| crystal | symmetry | theory | average volume per atom [A^3/atom] |
|---|---|---|---|
| Fe$_{3}$Ni$_{2}$ | P-3m1 | DFT (PBEsol) | 12.3 |
| SrPdFeAl$_{5}$ | Imm2 | r2SCAN meta-GGA | 18.6 |